{"formula": "hexagonal rhenium", "sg": "P6_3/mmc", "case": "point defect Sc_Re", "xc": "RPBE on r2SCAN geometries", "remark": "not checked against measurements", "Sc defect formation energy (reference: elemental bulk Sc) [eV]": 1.19}
{"formula": "monoclinic hafnium dioxide", "case": "O_i-Ti_Hf complex, charge +1, spin 1/2, about C1 symmetry, nucleus: Hf with 8 O at 2.04 to 2.75 Å, 2.75 Å from the atom with the most spin", "xc": "DD-PBE0 on HSE06 geometries", "remark": "the isotropic part lacks core polarization", "A_iso(¹⁷⁷Hf) [MHz]": 3.57, "axial part (A∥ − A_iso)/2 of the ¹⁷⁷Hf hyperfine tensor [MHz]": 1.59}
{"formula": "uncovered InP(110) surface", "case": "reaction N2H4 → NHNH2* + H* (dissociative adsorption), periodic surface cell, 1.47 nm²", "xc": "RPBE//r2SCAN+rVV10", "remark": "r2SCAN+rVV10 missed its lab check on barriers", "activation barrier relative to the adsorbed state [eV]": 1.66, "ΔETS with reactants at infinite separation as reference [eV]": 0.96, "Ea,rev [eV]": 0.86}
{"formula": "the reaction Rh(hfac)(CO)2* + O* → Rh(CO)2* + CF3C(O)2CHC(CF3)O* on Rh(211) precovered with 5.6 O per nm²", "case": "1.78 nm² cell, hfac: hexafluoroacetylacetonate", "xc": "optB88-vdW//rev-vdW-DF2", "remark": "the same calculation in rev-vdW-DF2 missed its lab check on clean surfaces' barriers; the layer rearranges into a higher form than its reference, and a lower one may exist; the barrier may be too low, as DFT didn't follow the whole path; DFT didn't follow the whole path", "activation energy relative to the separately adsorbed reactants [eV]": 1.15}
{"formula": "HfZrO4", "sg": "Pc", "case": "Ga on Hf's site next to Ta on Hf's site, polar orthorhombic phase, Hf and Zr in alternate (001) planes, charge -1, spin 1/2, about C1 symmetry, nucleus: Zr with 7 O at 2.08 to 2.29 Å, 3.39 Å from the atom with the most spin", "xc": "DD-PBE0 on HSE06 geometries", "remark": "not checked against measurements", "⁹¹Zr nuclear quadrupole coupling constant (NQCC) [MHz]": 28.2}
{"formula": "gaseous W(CO)2(PH3)", "case": "name: dicarbonyl(phosphine)tungsten", "xc": "G0W0@ωB97X-D3(BJ)//ωB97X-D3(BJ)", "remark": "not checked against measurements", "EB of occupied level 13 (numbered from the HOMO, degenerate levels grouped) [eV]": 17.5, "EB of occupied level 14 (numbered from the HOMO, degenerate levels grouped) [eV]": 21.3, "EB of occupied level 15 (numbered from the HOMO, degenerate levels grouped) [eV]": 32.4}
{"formula": "polar o-Hf0.5Zr0.5O2 with 6.25% of the cations replaced by Ba and 3.12% of the O sites left vacant as compensation", "case": "coherent with the (001) plane of the polar phase at -2% biaxial strain, in its own most stable orientation, one SQS supercell (Hf15Zr15Ba2O62)", "xc": "HSE06 on r2SCAN+rVV10 geometries", "remark": "not checked against measurements", "theoretical band gap (counting any defect levels) [eV]": 5.38}
{"formula": "PF2/RuAl(110) with mixed Al/Ru termination", "xc": "rev-vdW-DF2", "total net Bader charge summed over the adsorbate atoms [e]": -0.31, "ΔΦ upon adsorption (1 adsorbate per 1.01 nm²) [eV]": 0.44, "highest harmonic vibrational frequency of the adsorbate [cm-1]": 762}
{"formula": "alpha-Al2O3", "sg": "R-3c", "case": "Si on Al's site next to interstitial H, net spin 1 μB at charge -1 and 0 μB at charge -2, in a metastable form at charge -1", "xc": "DD-r2SCAN", "remark": "it has rearranged away from the named sites; such values missed their lab check", "reorganisation energy λ for q = -1, starting at the q = -2 equilibrium geometry [eV]": 2.31, "Huang–Rhys factor on the q = -1 potential energy surface, starting from the q = -2 structure": 37, "effective vibrational energy ħΩ of the charge -1 state along the -1/-2 configuration coordinate [meV]": 58, "reorganisation energy λ for q = -2, starting at the q = -1 equilibrium geometry [eV]": 2.29, "Huang–Rhys factor on the q = -2 potential energy surface, starting from the q = -1 structure": 33, "effective vibrational energy ħΩ of the charge -2 state along the -1/-2 configuration coordinate [meV]": 64}
{"formula": "Si-O cleavage by aqueous H2PO4⁻ etchant in a Si(OH)3-OB(OH)2 cluster model of BSG (borosilicate glass)", "case": "3 added explicit waters, c(etchant) = 1 mol/L, along the associative path", "xc": "r2SCAN-D4/SMD//B3LYP-D4", "remark": "this method missed its lab check; the change with temperature is unreliable", "log10 of the per-bond transition state theory rate in s⁻¹ at 80 °C in 1 M etchant": 4.9, "log10 of the per-bond transition state theory rate in s⁻¹ at 160 °C in 1 M etchant": 4.4}
{"formula": "hexagonal niobium(III) nitride", "sg": "P-6m2", "case": "point defect Zn_N", "xc": "PBEsol on r2SCAN geometries", "remark": "not checked against measurements", "solution energy of Zn relative to bulk Zn and N2 [eV]": 8.51}
{"formula": "hydroxylated monoclinic ZrO2 (001) facet with 7.5 μ-OH groups per nm²", "case": "Cl atom (bonded to Zr of the surface; accepting an H bond from O) of reacted SiMe3Cl (split into C3H9Si (on O) and Cl (on Zr)), θ = 0.93 nm⁻²", "xc": "PBEsol ΔSCF on r2SCAN+rVV10 geometries", "remark": "its lab check passed, but had no case like this; other products may be lower", "EB(Cl 2p3/2) (adsorbate-free surface E_vac = 0, calibrated to one experimental line) [eV]": 202.72}